## α-Al2O3 in R-3c, As on Al's site, neutral, 1e20 defects/cm³
HSE06 (partly with r²SCAN force constants) + T-matrix and Boltzmann transport results
remark: the same calculation in r2SCAN missed its lab check
average defect scattering rate of 2 THz phonons from the force-constant difference alone: 0.55 ns⁻¹
average defect scattering rate of 3 THz phonons from the force-constant difference alone: 3.0 ns⁻¹
average defect scattering rate of 4 THz phonons from the force-constant difference alone: 11 ns⁻¹
average defect scattering rate of 6 THz phonons from the force-constant difference alone: 120 ns⁻¹
average defect scattering rate of 8 THz phonons from the force-constant difference alone: 160 ns⁻¹
average defect scattering rate of 12 THz phonons from the force-constant difference alone: 120 ns⁻¹